First-principles data

crystal  system  theory  remark  log10 of the net rate per site in s⁻¹, ignoring competing reactions (150 °C)  log10 of the net rate per site in s⁻¹, ignoring competing reactions (250 °C)  log10 of the net rate per site in s⁻¹, ignoring competing reactions (350 °C)
a-TiO2 slab with 4.1 surface OH per nm²  reaction O-H* + Ru(tmm)(CO)3 → O-Ru(CO)3(tmm·H)* (Ru(tmm)(CO)3 = tricarbonyl(trimethylenemethane)ruthenium) at a full inhibitor layer of bis(dimethylamino)dimethylsilane (bound by SiMe2(NMe2)2 + H* → SiC4H12N* + C2H7N; 2.0 per nm²), 1.46 nm² cell, gas at 10 Pa  transition-state theory on optB88-vdW//r2SCAN+rVV10  not checked against measurements; an unconfirmed saddle; one patch of a glass that a learned potential made; the product can fall back, so it assumes a further step that takes 1 s; with estimated vibrations  -9.5  -10.2  -10.8